Calculated properties

[HSE06 hybrid DFT] BaPdTe (I41md), (110) surface, 11.4 Å film (remark: doubtful: it includes the strain energy of another functional's geometry): surface energy per unit area = 0.49 J m⁻²
[r2SCAN meta-GGA] Ti2In2N (C2/m): lattice parameter along the a axis = 5.423 Å, b-axis length = 3.131 Å, c-axis length = 9.873 Å, D_calc = 6.840 g cm⁻³, average nearest-neighbor distance = 2.398 Å, mean interatomic distance between nitrogen and its 6 nearest neighbouring atoms = 2.112 Å